When an isolated pair of neutral La and Pb atoms (lowest electronic state found, the interaction energy over the bare nuclei's repulsion) is calculated with scalar-relativistic r²SCAN (remark: not checked against measurements; r2SCAN's free La atom has a configuration that isn't the lowest in CCSD(T); lacks spin-orbit coupling, which matters here), the screening function at r = 2 Å is 0.000208, the screening function at r = 2.2 Å is 6.02e-05, the screening function at r = 2.4 Å is -2.33e-05 and the screening function at r = 2.6 Å is -6.34e-05.
We ran scalar-relativistic r²SCAN on an isolated neutral Ta–Hg atom pair (lowest electronic state found, the interaction energy over the bare nuclei's repulsion) (remark: not checked against measurements; lacks spin-orbit coupling, which matters here) and found that its screening function at r = 2 Å is 0.000102, its screening function at r = 2.2 Å is 3.81e-05, its screening function at r = 2.4 Å is 6.99e-06, its screening function at r = 2.6 Å is -6.08e-06 and its screening function at r = 2.8 Å is -1.19e-05.